Crystal	Case	Theory	Remark	Result
bare, unpassivated (100) TiN	O atom (bonded to C, and to Ti of the surface; O-C 1.17 Å, O-surface Ti 2.46 Å; one of 3 alike) of intact adsorbed Mo(CO)6, coverage = 0.86/nm2	r²SCAN+rVV10	-	z coordinate relative to the highest non-hydrogen atom of the slab without adsorbate 2.4 Å
a-In–Ga–Zn–O with cation ratio In:Ga:Zn = 3:1:2	Zn atom (bonded to 4 O; 2.46 Å from the defect) at interstitial H (charge -1; as a hydroxyl; nearest metals Zn at 2.5 Å, Ga at 2.9 Å, In at 2.9 Å, Ga at 2.9 Å and In at 3.0 Å)	HSE06 on r²SCAN geometries	such values missed their lab check; a learned potential made the glass; it may ionize in a larger cell; metals trap two of the electrons, and in HSE06 such forms are almost never as stable as charge +1	⁶⁷Zn quadrupolar coupling constant C_Q 25.3 MHz